According to DFT (r2SCAN), the (010) surface of orthorhombic tungsten molybdenum vanadium oxide W<sub>2</sub>MoVO<sub>8</sub> (space group Cmm2, no. 35) (3.4 Å film) (remark: doubtful) has a surface energy of 1.37 J/m2.

At the r2SCAN+SOC level, InAl5P4Sb2 (space group P3m1) shows a density of states within about 0.4 eV of the Fermi level of 0.092 states/eV per atom.

At the OFR2 level, substitutional Cd on the Ti site in cubic Laves phase Cr<sub>2</sub>Ti (1 in 8) shows a substitution energy of 2.06 eV.

At the DFT (PBEsol) level, tetragonal Hf<sub>5</sub>Ru<sub>4</sub>Ni intermetallic (space group P4/mmm, no. 123) shows a volume of 16.3 Å³/atom.